Computed values

SiF$_{3}$I on Si-terminated NbSi$_{2}$(10-12)
functional: detailed balance with unit sticking on r2SCAN+rVV10//rev-vdW-DF2
remark: the same calculation in rev-vdW-DF2 missed its lab check on binding energies
lg(k$_{des}$/s⁻¹) at T = 200 °C: 12.8
lg(k$_{des}$/s⁻¹) at T = 300 °C: 13.3
lg(k$_{des}$/s⁻¹) at T = 400 °C: 13.6

pair of neutral Tc and Sb atoms in vacuum, lowest state identified, spin-unrestricted SCF
functional: scalar-relativistic r2SCAN
net unpaired electron count at an internuclear distance of 1.5 Å: 2
net unpaired electron count at an internuclear distance of 1.6 Å: 2
net unpaired electron count at an internuclear distance of 1.8 Å: 2
net unpaired electron count at an internuclear distance of 2 Å: 2

SiCl$_{2}$ adsorbed on silicon-terminated C54-TiSi$_{2}$(111) after deposition of 17.6 at./nm² of silicon, 1.36 nm² of surface per periodic cell
functional: optB88-vdW//rev-vdW-DF2
remark: the same calculation in rev-vdW-DF2 missed its lab check on clean surfaces; the surface itself rearranges; the layer rearranges into a lower form than its reference; the layer has a lower arrangement that the search missed; the search may have missed a lower arrangement of the layer
E$_{ads}$ (negative if bound): -3.09 eV
ΔE$_{ads}$ relative to the clean surface (positive = weaker adsorption): -1.18 eV

an extra La atom in amorphous Si3N4, mean over cells' lowest sites
functional: PBEsol on r2SCAN geometries
remark: not checked against measurements; a learned potential made the glass; the guest binds to a flaw of the glass in some cells; charge or spin leaves the guest in some cells
transition level ε(+1/0) measured from the VBM: 2.41 eV

amorphous In-Ga-Zn-O (In:Ga:Zn = 1:4:1), O atom (bonded to 2 Ga and 1 Zn at 1.83 to 2.07 Å), defect-free, melt-quenched sample 1
functional: r2SCAN meta-GGA
remark: such values missed their lab check; a learned potential made the glass
C_Q (e²qQ/h) of ¹⁷O: 4.77 MHz
asymmetry parameter η of the electric field gradient tensor: 0.86

out-diffusion of carbon at the (110) face of rhodium, 1.6 C atoms/nm², from the most stable subsurface site within 2.15 Å of the surface to the most stable surface site
functional: BEEF-vdW + harmonic transition-state theory on rescaled rev-vdW-DF2 geometries and vibrations
base-10 logarithm of the rate constant in s⁻¹ at 200 °C: 10.2
base-10 logarithm of the rate constant in s⁻¹ at 300 °C: 10.7
base-10 logarithm of the rate constant in s⁻¹ at 400 °C: 11.1

NiSi$_{2}$ (Fm-3m), nickel self-interstitial ($\mathrm{Ni_{i}}$), lowest-energy non-dumbbell interstitial found, in an open site
functional: r2SCAN meta-GGA
ΔV$_{rel}$, 96-site supercell: 6.1 Å^3
net atomic charge of interstitial Ni from Bader analysis: -0.13 e

amorphous In-Ga-Zn-O (In:Ga:Zn = 5:1:6), In atom (bonded to 5 O; 3.59 Å from the defect) at an O vacancy holding two H (charge +2; as one H on metal and a hydroxyl; the missing O was bonded to 1 In and 3 Zn; nearest metals Zn at 1.8 Å, In at 2.0 Å, Zn at 2.4 Å, Zn at 2.4 Å and In at 3.6 Å)
functional: r2SCAN meta-GGA
remark: not checked against measurements; a learned potential made the glass; includes a lasting rearrangement of the glass; without the cell's charged background, about 0.2 eV higher per unit of positive charge; with the core hole its sign may differ
initial-state ΔBE(In 1s) vs. the In mean in the defect-free film: 0.10 eV
initial-state In 1s core-level binding energy shift relative to the same atom in the defect-free structure: 0.11 eV